| Crystal | Space group | Case | Theory | Remark | Result |
|---|---|---|---|---|---|
| Ti5Si3 | P63/mcm | Mn5Si3-type structure, in tension along [10-10], other stresses relaxed | DFT (PBEsol) | not checked against measurements; in r2SCAN an instability sets in before the peak | critical engineering strain ε_c at peak tensile stress 25 % |
| loss of one F atom from adsorbed SiCl₂F₂ to the Co/Si-terminated CoSi₂(110) surface, leaving SiCl₂F* and F* | - | - | rev-vdW-DF2 | this method missed its lab check; DFT didn't follow the whole path | E_a from the adsorbed reactant 0.87 eV; transition-state energy relative to the gas-phase reactant 0.53 eV |
| rutile GeO₂ | No. 136 | H at an interstitial site neighboring As on the Ge site, charge 0, C1 symmetry, local vibrational mode: the 2nd highest of 2, a bend or wag of H across its bond to O | DFT (r2SCAN) | - | harmonic frequency shift on replacing the defect's hydrogen with deuterium -354.7 cm-1; harmonic isotopic frequency ratio ω_H/ω_D (D substituted for the H atom of the defect) 1.369; harmonic isotopic shift on replacing ¹⁶O with ¹⁸O at a site 0.98 Å from the defect's H -2.6 cm-1 |
| the reaction Ir(C2H4)2(acac)* → Ir(CH3C(O)CHC(CH2)O)(C2H4)2* + H* on Ir(100) | - | acac: acetylacetonate | harmonic transition-state theory on RPBE//rev-vdW-DF2 | a bond is so stretched that an adsorbate may be little more than its pieces; it probably has a faster way to split | log10 of the reverse rate constant in s⁻¹ at 300 °C, per site at unit coverages -2.6 |
| clean m-HfO₂(001) | - | surface Hf atom (bonded to 5 O, and to O of the adsorbate; 1.1 Å below the adsorbate-free surface's top heavy atom; one of 2 alike) beside intact adsorbed RuO4, coverage 0.95 per nm² | HSE06 ΔSCF on r2SCAN+rVV10 geometries | its lab check passed, but had no case like this; the surface is metastable, as it has a lower form; a bond of the surface opens; less sure for a transition metal in a compound | ΔBE(Hf 4f7/2) vs. the substrate peak 0.00 eV |
| amorphous In-Ga-Zn oxide (In:Ga:Zn = 1:2:1) | - | O atom (bonded to 2 In and 1 Ga; 3.45 Å from the defect) at an O vacancy with two H 2.2 and 4.7 Å away (charge +2; as one H on metal and a hydroxyl; the missing O was bonded to 2 In, 1 Ga and 1 Zn; the metals nearest to the vacant site are Zn at 2.0 Å, Ga at 2.1 Å, In at 2.5 Å, In at 2.9 Å and Ga at 3.2 Å) | DFT (r2SCAN) | not checked against measurements; a learned potential made the glass; without the cell's charged background, about 0.2 eV higher per unit of positive charge; with the core hole its sign may differ | initial-state ΔBE(O 1s) vs. the O mean in the defect-free film 0.36 eV; ΔE_B(O 1s, initial state) with respect to the same site in the defect-free cell 0.39 eV |
| (Ba, Ta)-codoped t-ZrO₂ (P42/nmc) with dopants on 6.25% and 12.5% of cation sites, respectively | - | stress-free, one quasi-random Zr26Ta4Ba2O64 cell | r2SCAN+rVV10 | the tetragonal cell is distorted, and is tetragonal only on average | mass density 6.581 g/cc; ω_eff of the polar phonons 265 cm-1 |
| fragmentation of surface-bound Al(CH₃)₃ into surface-bound Al(CH₃)₂ and CH₃ on RhAl(110) with Al/Rh termination and a pre-existing Rh adlayer of 15.8 atoms nm⁻² | - | 1.01 nm² cell | harmonic transition-state theory on r2SCAN+rVV10//rev-vdW-DF2 | the same calculation in rev-vdW-DF2 missed its lab check on clean surfaces' barriers; only an estimate, as no saddle converged; further bonds break past the saddle | reactive sticking coefficient at 300 °C (log10) 0.0 |
| amorphous In-Zn-O with In:Zn = 1:1 | - | O vacancy with one H 2.7 Å away (charge 0; as H on metal; the missing O was bonded to 2 In and 1 Zn; the metals nearest to the vacant site are In at 1.7 Å, Zn at 2.1 Å, In at 2.2 Å, In at 3.1 Å and Zn at 3.7 Å) | hybrid DFT (HSE06) | not checked against measurements; a learned potential made the glass | E_q − ½(E_(q−1) + E_(q+1)) (> 0: charge state q never stable) 1.16 eV |
| amorphous-phase InGaZnO₄ | - | O atom (of those within 4 Å) whose 1s level changes most at an O vacancy (charge +2) | LAK with a full core hole on r2SCAN geometries | such values missed their lab check; a learned potential made the glass; some sites include a lasting rearrangement of the glass | mean O K-edge absorption centroid energy of the 5 O atoms bonded to 2 In and 1 Ga (window 528–548 eV, broadening 1 eV, energy scale calibrated to the measured peak of ZnO) 538.27 eV; centroid of the O K-edge X-ray absorption spectrum between 528 and 548 eV, broadened by 1 eV, aligned to the experimental peak of ZnO and averaged over the 3 sites where O is coordinated by 3 In 538.18 eV |
| gallium arsenide GaAs | - | W at an interstitial site, charge +1, spin 1/2, about C3v symmetry, nucleus: As with 4 Ga at 2.48 to 2.59 Å and 1 W at 2.78 Å, 2.78 Å from the atom with the most spin, mean of 3 alike | hybrid DFT (HSE06) | - | ⁷⁵As nuclear quadrupole coupling constant 30.1 MHz; electric field gradient asymmetry parameter 0.40; atomic spin population (Voronoi partitioning) 0.050 electrons; PAW-sphere p spin population of the atom 0.024 electrons |
| wurtzite CdSe | P63mc | Nb on Cd's site | hybrid DFT (HSE06) | - | distance between Nb and its nearest neighbor Se in the +3 charge state 2.42 Å; Δr(Nb) from the lattice site, q = +3 0.02 Å; distance between Nb and its nearest neighbor Se in the +2 charge state 2.48 Å; Δr(Nb) from the lattice site, q = +2 0.02 Å |
| CF₂C(O)CHC(CF₃)O* dissociating to CF₂C(O)CC(CF₃)O* + H* on Al/Cu-terminated η2-CuAl(001) (b < c < a) | - | - | harmonic transition-state theory on r2SCAN+rVV10//rev-vdW-DF2 | the same calculation in rev-vdW-DF2 missed its lab check on barriers | decadic logarithm of the forward rate coefficient in s⁻¹ at 200 °C -4.3; decadic logarithm of the forward rate coefficient in s⁻¹ at 300 °C -1.1; decadic logarithm of the forward rate coefficient in s⁻¹ at 400 °C 1.1; log10 of the reverse rate constant in s⁻¹ at 300 °C, per site at unit coverages 3.9 |
| hydroxylated rutile SnO₂(110) with 4.7 terminal OH and 4.7 bridging OH per nm² | - | reaction O-Sn(NMe2)3* + O → O-Sn(NMe2)2(NMeCH2)* + OH (hydrogen abstraction by a radical; following O-H* + Sn(NMe2)4 → O-Sn(NMe2)3* + HNMe2; the grafted Sn is bonded to one O and one OH of the surface), 1.29 nm² cell | HSE06-D3(BJ)//r2SCAN+rVV10 | not checked against measurements; its electronic state is in doubt; sensitive to the slab's thickness; the starting surface has a lower form | overall reaction energy, from separated reactants to separated products -2.06 eV |
| gas-phase silylation NiCp(NO) + SiH4 → Ni(SiH3)(NO) + CpH | - | - | r2SCAN-D4//ωB97X-D3(BJ) | not checked against measurements; the saddle lies below the separated products; spin-contaminated | activation enthalpy at 298 K relative to the separated reactants on the singlet surface 136.1 kJ mol⁻¹ |
| zinc oxide ZnO | - | Zn vacancy neighboring Ga on the Zn site, net spin 2 μB at charge +1 and 1 μB at charge 0 | DD-r2SCAN | - | (+/0) level relative to the valence band maximum 0.96 eV; (+/0) level's depth below the conduction band minimum 2.39 eV |